{"formula": "amorphous Ga₂₇Ge₁₆Te₄₁Se₁₆", "xc": "r2SCAN with HSE06's shift", "remark": "a learned potential made the glass; this method failed a lab check: Tauc gap, between like materials", "computed optical band gap (Tauc) [eV]": 0.974}
{"formula": "amorphous Al₀.₆₆Mg₀.₂₉B₀.₀₅O₁.₁₉₉N₀.₁₀₄", "xc": "r2SCAN with HSE06's shift", "remark": "a learned potential made the glass", "computed optical band gap (Tauc) [eV]": 4.91, "refractive index (633 nm)": 1.697}
{"formula": "amorphous 65.3Al₂O₃·34.7BaO", "xc": "r2SCAN with HSE06's shift", "remark": "a learned potential made the glass", "computed optical band gap (Tauc) [eV]": 5.43, "refractive index (633 nm)": 1.682}
{"formula": "amorphous Hf51Si24Y19La6 oxide", "xc": "r2SCAN with HSE06's shift", "remark": "a learned potential made the glass", "computed optical band gap (Tauc) [eV]": 5.69, "refractive index (633 nm)": 1.947}
{"formula": "amorphous Hf₀.₇₇Si₀.₁₅Zr₀.₀₈O₁.₄₀₅N₀.₃₉₆", "xc": "r2SCAN with HSE06's shift", "remark": "a learned potential made the glass", "computed optical band gap (Tauc) [eV]": 3.90, "refractive index (633 nm)": 2.135}
{"formula": "amorphous Ge₄₅Te₈Se₂₈S₁₉", "xc": "r2SCAN with HSE06's shift", "remark": "a learned potential made the glass; this method failed a lab check: Tauc gap, between like materials", "computed optical band gap (Tauc) [eV]": 0.963}
{"formula": "amorphous 69.3HfO₂·16.3Ta₂O₅·14.4Al₂O₃", "xc": "r2SCAN with HSE06's shift", "remark": "a learned potential made the glass", "computed optical band gap (Tauc) [eV]": 5.01, "refractive index (633 nm)": 2.030}
{"formula": "amorphous 49.5HfO₂·40.7ZrO₂·9.9Sc₂O₃", "xc": "r2SCAN with HSE06's shift", "remark": "a learned potential made the glass", "computed optical band gap (Tauc) [eV]": 5.19, "refractive index (633 nm)": 2.170}
{"formula": "amorphous As₂₁Sb₃₂Te₄₇", "xc": "r2SCAN with HSE06's shift", "remark": "a learned potential made the glass; this method failed a lab check: Tauc gap, between like materials", "computed optical band gap (Tauc) [eV]": 0.646}
{"formula": "amorphous 37.9Al₂O₃·57.1SiO₂·5B₂O₃", "xc": "r2SCAN with HSE06's shift", "remark": "a learned potential made the glass", "computed optical band gap (Tauc) [eV]": 6.27, "refractive index (633 nm)": 1.560}
{"formula": "amorphous 65.2HfO₂·8.7Y₂O₃·17.4ZrO₂·8.7MgO", "xc": "r2SCAN with HSE06's shift", "remark": "a learned potential made the glass", "computed optical band gap (Tauc) [eV]": 5.33, "refractive index (633 nm)": 2.082}
{"formula": "amorphous 80.2HfO₂·9.9Sc₂O₃·9.9SiO₂", "xc": "r2SCAN with HSE06's shift", "remark": "a learned potential made the glass", "computed optical band gap (Tauc) [eV]": 5.54, "refractive index (633 nm)": 2.053}